Simulation summary

compound; system; functional; remark; change in the electron barrier on polarization switching (pointing away from the electrode minus toward it) [eV]
orthorhombic (Pca2_1) Hf0.5Zr0.5O2(001) ferroelectric capacitor with Ti-terminated TiN(111) electrodes at zero bias; 8 cation planes thick, ordered alloy, rock-salt TiN strained to fit the film, abrupt single-domain model, polarization counted from cubic fluorite, with 1/2 O added for each outermost cation at its top interface, at the top electrode; LDA on r²SCAN+rVV10 geometries; "the same calculation in r2SCAN+rVV10 missed its lab check; includes any change in the interface's bonding"; 0.18
P4mm BaTiO3(001) slab between two RuO2-terminated SrRuO3(001) electrodes held at the same potential; BaO-terminated film of 17 cation planes under -3% biaxial strain, cubic perovskite SrRuO3 electrodes coherently strained to the film, sharp interfaces, monodomain; spin-polarized r²SCAN+rVV10 on geometries relaxed without spin; "the same calculation in r2SCAN+rVV10 missed its lab check; sensitive to the k-mesh; sensitive to spin; carriers spilled into the film in r2SCAN+rVV10, so barriers and fields reflect a pinned band edge, not the interface; includes any change in the interface's bonding"; 1.20
a shorted capacitor of polar (Pca21) Hf0.5Zr0.5O2 (001) between W(110) electrodes; 8 cation planes thick, ordered alloy, bcc W strained to fit the film, abrupt single-domain model, polarization counted from cubic fluorite, with 1/2 F added for each outermost cation at its top interface, at the bottom electrode; PBEsol with a finer k-mesh on r²SCAN+rVV10 geometries; "the same calculation in r2SCAN+rVV10 missed its lab check; includes any change in the interface's bonding"; -0.16
zero-bias MIM junction of FE Hf0.5Zr0.5O2(001) (Pca2_1) with Mo(110) on both sides; 8 cation planes thick, ordered alloy, bcc Mo strained to fit the film, abrupt single-domain model, polarization counted from cubic fluorite, with 1/2 O added and 1/2 H added for each outermost cation at its top interface, at the top electrode; RPBE on r²SCAN+rVV10 geometries; "the same calculation in r2SCAN+rVV10 missed its lab check; includes any change in the interface's bonding"; 0.29
short-circuited NiSi2(001)/HfO2(001)/NiSi2(001) capacitor with a ferroelectric Pca2_1 film and Si-terminated electrodes; thickness = 8 cation planes, misfit strain applied to the fluorite-type NiSi2 electrodes, abrupt interfaces and a single domain assumed, polarization w.r.t. nonpolar cubic fluorite; LDA on r²SCAN+rVV10 geometries; "the same calculation in r2SCAN+rVV10 missed its lab check; the electrode is strained by up to 6.7%; an electrode reconstructed; includes any change in the interface's bonding"; 0.15
WZ Ga0.67Sc0.33N(0001) between (0001)-oriented titanium plates with no voltage across them; single-domain film of 8 cation layers, zigzag-chain ordering of the minority cation, hcp Ti coherently strained to the film; LDA on r²SCAN+rVV10 geometries; "the same calculation in r2SCAN+rVV10 missed its lab check; an electrode reconstructed; an interface reacted; includes any change in the interface's bonding"; -0.55
orthorhombic (Pca2_1) ZrO2(001) ferroelectric capacitor with Ta-terminated TaN(111) electrodes at zero bias; 8 cation layers, rock-salt TaN strained to match the film, abrupt interfaces, single domain, polarization referenced to cubic fluorite; PBEsol with a finer k-mesh on r²SCAN+rVV10 geometries; "the same calculation in r2SCAN+rVV10 missed its lab check; an electrode reconstructed; includes any change in the interface's bonding"; -0.52
short-circuited Pt(001)/PbTiO3(001)/Pt(001) capacitor with a tetragonal P4mm film; 13 cation planes thick, ending in TiO2, fcc Pt strained to fit the film, abrupt single-domain model; PBEsol on r²SCAN+rVV10 geometries; "the same calculation in r2SCAN+rVV10 missed its lab check; a band edge is near the Fermi level in r2SCAN+rVV10, so carriers may spill into the film; includes any change in the interface's bonding"; 0.52
a shorted capacitor of tetragonal (P4mm) PbTiO3 (001) between RuO2-ended SrRuO3(001) electrodes; 25 cation planes thick, ending in PbO, cubic perovskite SrRuO3 strained to fit the film, abrupt single-domain model; PBEsol on r²SCAN+rVV10 geometries; "the same calculation in r2SCAN+rVV10 missed its lab check; carriers spilled into the film in r2SCAN+rVV10, so barriers and fields reflect a pinned band edge, not the interface; includes any change in the interface's bonding"; 1.20
a shorted capacitor of wurtzite Al0.67Sc0.33N (0001) on Pt(111) and under Al(111); 8 cation planes thick, ordered alloy with zigzag chains of the rarer cation, fcc Pt and fcc Al strained to fit the film, abrupt single-domain model, at the bottom electrode; spin-polarized r²SCAN+rVV10 on geometries relaxed without spin; "the same calculation in r2SCAN+rVV10 missed its lab check; an electrode reconstructed; includes any change in the interface's bonding"; -0.53
parallel-plate capacitor of wurtzite-type Al0.67Sc0.33N(0001) with both Al(111) plates grounded; 8 cation planes thick, ordered alloy with zigzag chains of the rarer cation, fcc Al strained to fit the film, abrupt single-domain model, with 1/3 N added for each outermost cation at its top interface, at the top electrode; RPBE on r²SCAN+rVV10 geometries; "the same calculation in r2SCAN+rVV10 missed its lab check; an electrode reconstructed; includes any change in the interface's bonding"; -0.02
wurtzite GaN(0001) film sandwiched between N-terminated HfN(111) electrodes under short-circuit conditions; sharp-interface monodomain model, 8 cation planes, HfN (NaCl prototype, Fm-3m) strained to the film's in-plane cell; LDA on r²SCAN+rVV10 geometries; "the same calculation in r2SCAN+rVV10 missed its lab check; an electrode reconstructed; sensitive to the k-mesh; a band edge is near the Fermi level in r2SCAN+rVV10, so carriers may spill into the film; includes any change in the interface's bonding"; -0.32
TiC(001)/P4mm-KNbO3(001)/TiC(001) capacitor under short-circuit boundary conditions; 17 cation planes thick, ending in KO, rock-salt TiC strained to fit the film, abrupt single-domain model; PBEsol with a finer k-mesh on r²SCAN+rVV10 geometries; "the same calculation in r2SCAN+rVV10 missed its lab check; the electrode is strained by up to 8.1%; sensitive to the k-mesh; carriers spilled into the film in r2SCAN+rVV10, so barriers and fields reflect a pinned band edge, not the interface; includes any change in the interface's bonding"; 0.52
wurtzite ZnO(0001) film sandwiched between Nb-terminated NbN(111) electrodes under short-circuit conditions; 8 cation planes across the film, misfit taken up by straining the rock-salt NbN, single-domain configuration; RPBE on r²SCAN+rVV10 geometries; "the same calculation in r2SCAN+rVV10 missed its lab check; an interface reacted; carriers spilled into the film in r2SCAN+rVV10, so barriers and fields reflect a pinned band edge, not the interface; includes any change in the interface's bonding"; -0.82
a shorted capacitor of wurtzite GaN (0001) between Nb-ended NbN(111) electrodes; 8 cation planes thick, rock-salt NbN strained to fit the film, single domain; RPBE on r²SCAN+rVV10 geometries; "the same calculation in r2SCAN+rVV10 missed its lab check; an interface reacted; a band edge is near the Fermi level in r2SCAN+rVV10, so carriers may spill into the film; includes any change in the interface's bonding"; 0.50
parallel-plate capacitor of wurtzite-type Al0.86Sc0.14N(0001) with both Pt(111) plates grounded; 8-cation-layer monodomain film, zigzag-chain ordering of the minority cation, abrupt interfaces, face-centered cubic platinum strained to match; RPBE on r²SCAN+rVV10 geometries; "the same calculation in r2SCAN+rVV10 missed its lab check; includes any change in the interface's bonding"; -0.21